r2SCAN with HSE06 band edges gives the Mg_Sc defect in zircon-type ScPO4 (Δμ at the growth limit of lowest defect ΔHf) (remark: further charges may be stable) an E_form at the VBM (q = 0) of 2.13 eV and an E_form at the VBM (q = -1) of 3.15 eV.